Calculated properties

Crystal  Space group  Method  Result  lab value
W₁₇PbSe₃₆  P6̄m2, hexagonal  r2SCAN+rVV10  computed VBM–CBM gap 0.28 eV  -
Ni₃Th₃As₄  I4̄3d, cubic  DFT (r2SCAN)  volume 19.4 Å³/atom  -
antiperovskite La3InO  Pm-3m  r2SCAN+rVV10  magnetization M 0.00 μB per atom  -
rucklidgeite (Bi₂PbTe₄)  -  r2SCAN+rVV10  ΔE_f -0.33 eV atom⁻¹  formation enthalpy -168.5 kJ/mol, or -0.2495 eV/atom (298 K)